crystal & symmetry & case & method & electron work function [eV] \\
\hline
Y4CN (101) surface & No. 74 & top layer 3 Y, then Y & r²SCAN & 3.85 \\
ScFe6Sn6 (10-10) surface & No. 191 & top layer 2 Sn, then 4 Fe & r²SCAN & 4.62 \\
Co2Si3 (102) surface & No. 116 & top layer Si, then Si and Co2Si & r²SCAN & 4.84 \\
ZnMoN2 (0001) surface & No. 186 & top layer Zn, then N & r²SCAN & 4.84 \\
Sc3Mg2In (0001) surface & No. 164 & top layer Mg, then Sc & r²SCAN & 3.62 \\
CoPd3 (100) surface & No. 123 & top layer half a plane of Pd, then CoPd & r²SCAN & 4.61 \\
hexagonal Mn5Si3 & P63/mcm & (10-10) surface, ending in Si over Mn & r²SCAN & 4.74 \\
C15 HfZn2 (110) surface & - & top layer Zn, then HfZn & r²SCAN & 4.42 \\
MgCo6P4 (10-10) surface & No. 187 & top layer half a plane of Mg, then Co & r²SCAN & 3.68 \\
Sr4Ca5 (100) surface & No. 139 & top layer half a plane of Sr2Ca, then 2 Ca & r²SCAN & 2.73 \\
Eu2Co12P7 (11-20) surface & No. 174 & top layer Co, then Eu2P & r²SCAN & 2.85 \\
Pr2AlGe6 & C2/m & (110) surface, ending in 2 Ge over 2 Ge & r²SCAN & 4.44 \\
filled skutterudite BaPt4Ge12 (110) surface & - & top layer Ge, then 2 Ge & r²SCAN & 4.00 \\
ScPd2Ga & Fm-3m & (111) surface, ending in Pd over Ga & r²SCAN & 4.31 \\
RhH (111) surface & No. 225 & top layer Rh, then H & r²SCAN & 4.94 \\
ErPS & Pnma & (100) surface, ending in P over ErS & r²SCAN & 3.81 \\
Zr3Sb (100) surface & No. 82 & top layer ZrSb, then Zr & r²SCAN & 3.50 \\
Pt3In2 (0001) surface & No. 194 & top layer In, then 3 Pt & r²SCAN & 4.78 \\
hexagonal ReB2 (0001) surface & - & top layer Re, then B & r²SCAN & 4.42 \\
La3Y2Mg3 (013) surface & No. 71 & top layer half a plane of Mg, then Mg and Y & r²SCAN & 3.05 \\
Zr3InC & Cmcm & (001) surface, ending in ZrIn over Zr & r²SCAN & 3.93 \\
DyCu4Ag (110) surface & No. 216 & top layer 2 Cu, then DyCu2Ag & r²SCAN & 4.30 \\
Ti6Ga2C (110) surface & No. 225 & top layer 4 Ti, then Ti2Ga2C & r²SCAN & 3.55 \\
Ba6Pd2Ag (10-10) surface & No. 162 & top layer half a plane of Ba2Ag, then Ba2Pd & r²SCAN & 2.27 \\